Simulation summary

| crystal | space group | theory | calculated energy band gap [eV] |
|---|---|---|---|
| manganese aluminum (MnAl) | No. 221 | HSE | 0.00 |